First-principles data

Li2NiMn3O8 (R-3m) by r²SCAN+U → bulk modulus 133 GPa
Pt2Te3 (R-3m) by LDA → bulk modulus 79 GPa
monoclinic Nb2Te2Se (C2/m) by r²SCAN+rVV10 → bulk modulus 68 GPa
Cu3Au-type HfRh3 by r2SCAN → bulk modulus 240 GPa